Simulation summary

compound  space group  case  functional  remark  result
SiH$_2$OH* → SiH$_2$* + OH* on W(110)  -  -  optB88-vdW//rev-vdW-DF2  not checked against measurements  ΔE$_{rxn}$ (species adsorbed separately) -0.19 eV
clean Cu(111) surface  -  C atom (bonded to H, 2 C and Hf; one of 5 alike) of intact adsorbed HfCp(NMe2)3, coverage 0.67 per nm²  r²SCAN on r²SCAN+rVV10 geometries  a charge-transfer final state, so the main line may lie higher  QTAIM charge of C in the presence of the core hole, including the hole's charge -1.28 e; Bader electrons gained by the adsorbate upon core-hole creation (overestimates the charge transfer) 0.72
the second transition state in the aqueous cleavage of the Si-N bond of SiH(NH2)2-NHSiH3 (a cluster model of hydrogen-rich nitride or polysilazane) by water  -  3 further explicit waters, in pure water, associative path; at this point: H transfer  B3LYP-D4/C-PCM  -  internuclear distance of the scissile Si–N bond to the leaving group 1.918 angstrom; magnitude of the imaginary frequency ν‡ 909 cm-1
tetragonal ZrO$_2$:Y,Nb (P42/nmc, 6.25% Y and 6.25% Nb relative to all cations)  -  stress-free, one quasi-random Zr28Y2Nb2O64 cell  r²SCAN+rVV10  not checked against measurements  pseudocubic short-axis length 5.088 angstrom; pseudocubic lattice parameter b$_{pc}$, with a$_{pc}$ ≤ b$_{pc}$ ≤ c$_{pc}$ 5.103 angstrom; long-axis lattice parameter of the pseudocubic cell 5.202 angstrom
amorphous indium gallium zinc oxide with an atomic ratio of In:Ga:Zn = 1:3:2  -  O atom (bonded to 2 In and 1 Zn; 2.74 Å from the defect) at an O vacancy holding two H (charge 0; as two H on metals; the missing O was bonded to 2 Ga and 1 Zn; nearest metals Ga at 1.7 Å, Zn at 2.0 Å, Ga at 2.0 Å, Ga at 3.1 Å and In at 3.4 Å)  HSE06 on r²SCAN geometries  such values missed their lab check; a learned potential made the glass  C_Q (e²qQ/h) of ¹⁷O -2.03 MHz
interstitial H near the a-Al$_2$O$_3$/a-InGaZn$_4$O$_7$ interface  -  2.2 Å into the amorphous InGaZn4O7 from interface 1, bonded to 1 O at charge +1, bonded to 2 Ga at charge -1  r2SCAN  one site in one model; a metastable level in HSE06; the glass itself may hold the carrier; the same calculation in HSE06 missed its lab check  Fermi level above the amorphous InGaZn$_4$O$_7$ VBM at which charge states 0 and -1 have equal formation energy 0.91 eV
beta-Si3N4  P63/m  B on Si's site next to C on N's site, charge +1, C1 symmetry, local vibrational mode: the 3rd highest of 3, in a phonon gap  r2SCAN  its lab check passed, but had no case like this  harmonic vibrational frequency 806 cm-1; harmonic LVM frequency (defect carbon as ¹³C instead of ¹²C) 788 cm-1; harmonic wavenumber after ¹⁴N → ¹⁵N isotope substitution at an N site 1.56 Å from the defect C atom 801 cm-1
a 3-atom Ni cluster on Ru(0001)  -  lowest form found, unreacted with the surface  r²SCAN+rVV10  this method missed its lab check  cluster binding energy per atom vs. separated adatoms on the surface (positive = bound) 0.26 eV; E_(N−1) + E$_1$ − E$_N$ (adsorbed clusters and isolated adatom) 0.54 eV; energy per atom above the bulk-metal reference 0.55 eV; E$_b$/n relative to isolated gas-phase atoms (positive = bound) 4.30 eV